We ran DLPNO-CCSD(T)/CBS//B3LYP-D4 plus ωB97M-V/SMD solvation on the aqueous cleavage of the Si-H bond of Si(SiH3)2F-H (a cluster model of silicon) by OH⁻ (3 further explicit waters, etchant at 1 mol/L, associative path) (remark: this method missed its lab check; in ωB97M-V/SMD it lies below a neighboring minimum, so is no barrier from that side) and found that its ΔG_TS1 vs. isolated reactants (Si–O bond making plus 2 H transfers, T = 25 °C) is 39.3 kJ/mol.

We ran ωB97M-V/C-PCM//B3LYP-D4 with no outer waters and a literature proton hydration energy on the aqueous protolysis reaction [Ga(H2O)6]³⁺ ⇄ [Ga(OH)(H2O)5]²⁺ + H⁺ (remark: the same calculation in ωB97M-V/SMD missed its lab check) and found that its acid dissociation exponent at 25 °C is -11.5.

When an O atom (of a hydroxyl; neighbours Zn at 2.02 Å (which has 3 O), Zn at 2.06 Å (5 O), In at 2.29 Å (5 O); H at 0.978 Å; 0.98 Å from the defect) at interstitial H (charge -1; as a hydroxyl; nearest metals Zn at 2.3 Å, Zn at 2.3 Å, Zn at 2.5 Å, In at 2.7 Å and In at 3.1 Å) in amorphous mixed oxide of indium, gallium and zinc in the atomic proportions 4:2:3 is calculated with r²SCAN (remark: such values missed their lab check; a learned potential made the glass; it may ionize in a larger cell; metals trap two of the electrons, and in HSE06 such forms are almost never as stable as charge +1), the C_Q(¹⁷O) is -5.03 MHz and the electric-field-gradient (EFG) asymmetry η is 0.26.

When Ta3Sb (Pm-3n) (r2SCAN structure) is calculated with r²SCAN + Boltzmann transport with a constant mean free path (remark: this method missed its lab check; the bands' parts of the mean Hall coefficient nearly cancel, so unequal scattering could change even its sign), the effective carrier density derived from the magnitude of the averaged Hall coefficient at 295 K is 1.10 ×10²² cm⁻³ and the μH(295 K) per nm of mean free path is 1.86 cm²/Vs.

When CF adsorbed on the bare (110) facet of W (coverage 0.88 per nm², intact) is calculated with RPBE (remark: the same calculation in r2SCAN+rVV10 missed its lab check), the adsorption energy E_ads (negative = exothermic) is -5.11 eV.

We ran B2GP-PLYP-D3(BJ)//ωB97X-D3(BJ) on the gas-phase dissociative electron attachment e⁻ + LiH → Li⁻ + H (remark: not checked against measurements) and found that its thermochemical threshold at 0 K is 1.83 eV.

When the removal of one surface atom as H2O(g) on initially bare α-quartz SiO2(0001), closed by siloxane bridges, after adsorbing 1.4 HBr per nm² (1.44 nm² cell) is calculated with r²SCAN+rVV10 (remark: not checked against measurements; a rebuilt layer, which a real surface needn't reach; an upper bound), the removal energy at the easiest site found, with any ligands taken from the surface is 5.19 eV.

When the gas-phase reaction AlCl2(iPr-amd) → AlCl2 + iPr-amd (iPr-amd: N,N'-diisopropylacetamidinato) is calculated with a collision-limit estimate on ωB97M-V//PBE0-D3(BJ) (remark: not checked against measurements), the upper bound on log10(k∞/s⁻¹) at 200 °C is -38.6, the upper bound on log10(k∞/s⁻¹) at 300 °C is -28.2 and the upper bound on log10(k∞/s⁻¹) at 400 °C is -21.0.

We ran RPBE//rev-vdW-DF2 on the reaction 3 Ir(C2H4)2Cp(g) + 5 SiH4(g) → Ir3Si5(s) + 3 CpH(g) + 6 C2H4(g) + 17/2 H2(g) (remark: this method missed its lab check, putting depositions too far uphill) and found that its electronic energy of reaction is -5.83 eV, its Gibbs reaction energy at 200 °C, all gases at 1 bar each is -12.10 eV, its Gibbs reaction energy at 300 °C, all gases at 1 bar each is -13.32 eV and its Gibbs reaction energy at 400 °C, all gases at 1 bar each is -14.55 eV.

When Cl substituting for Ti at the metastable form of the coincidence interface of C54 TiSi2(001) with N-terminated TiN(111) (substituting for Ti 2.3 Å from the interface plane, one solute atom per 1.38 nm², matched at 7:19 surface cells, rotated by 4.2°, TiN strained by -3.1% and -3.6%, with a the shortest axis and c the longest) is calculated with r²SCAN (remark: not checked against measurements; an idealized interface, with no sites tried inside the TiN; the clean interface may be only metastable; the solute relaxes over 1 Å off that site), the ΔE_seg from a substitutional site in bulk TiSi2 (negative = attractive) is -2.64 eV.

We ran r²SCAN on a carbon-for-oxygen substitution in monoclinic hafnia (P21/c) (on the O site with 3 Hf neighbours at a mean 2.08 Å, net spin 0 μB at charge +2 and 1 μB at charge +1, in a metastable form at charge +2) (remark: one charge is never the lowest (negative U); the spin is unsure; a lower electronic state was found; the host also self-traps holes; such values missed their lab check) and found that its PL FWHM (0 K, hole capture, initial charge +1) is 0.53 eV.

When a single gas-phase pair of neutral Fe and Xe atoms (lowest electronic state found, relative to the separate atoms) is calculated with scalar-relativistic ωB97M-V (remark: not checked against measurements), the pair interaction energy at an interatomic distance of 1.3 Å is 47.50 eV, the pair interaction energy at an interatomic distance of 1.4 Å is 31.81 eV, the pair interaction energy at an interatomic distance of 1.5 Å is 21.52 eV, the pair interaction energy at an interatomic distance of 1.6 Å is 14.69 eV, the pair interaction energy at an interatomic distance of 1.8 Å is 7.073 eV and the pair interaction energy at an interatomic distance of 2 Å is 3.617 eV.

We ran transition-state theory on HSE06-D3(BJ)//r²SCAN+rVV10 on the reaction Al (adatom) + Ga (top layer) → Al (top layer) + Ga (adatom) (an adatom's exchange into the top layer) on clean (110) surface of GaAs (1.35 nm² cell) (remark: not checked against measurements) and found that its decadic logarithm of the kinetic constant for passing over the barrier, k in s⁻¹, at 400 °C is 6.3, its decadic logarithm of the kinetic constant for passing over the barrier, k in s⁻¹, at 550 °C is 7.5 and its decadic logarithm of the kinetic constant for passing over the barrier, k in s⁻¹, at 700 °C is 8.4.

We ran RPBE//r²SCAN+rVV10 on the reaction Zr(acac)* + F* + Hacac(g) → Zr(acac)2* + HF(g) at a top Zr atom (originally bonded to already come out onto the surface, 6.4 Å from its site, and has 6 F) on fluorinated monoclinic ZrO2(-111), with 18.0 F per nm² (in a rebuilt form of the surface, 1.33 nm² cell) (remark: not checked against measurements; crowded by its periodic images; includes a rearrangement of the surface; the surface has many rebuilt forms, and lower ones may exist; the surface is metastable, as it has a lower form) and found that its ligand-uptake reaction energy is 0.15 eV.

When Y on Rh's site at the coherent twin boundary on (111) in rhodium metal (Fm-3m) is calculated with r²SCAN (remark: this method missed its lab check), the Δγ per 1% of sites (dilute random solution estimate) is -8.8 mJ/m².

We ran HSE06 ΔSCF on a Si atom (bonded to 4 O at 1.60 to 1.63 Å; 1.7 Å into the amorphous SiO2 from the interface) in a stack of SiO2 layer on the (111) surface of silicon (remark: atoms' shifts narrowly missed their lab check; one small model of the interface; the frozen core made Si's shifts 12% too large in test molecules; includes this model's interface dipole) and found that its Si 2p XPS peak shift towards higher binding energy from the average position inside the elemental silicon is 3.32 eV.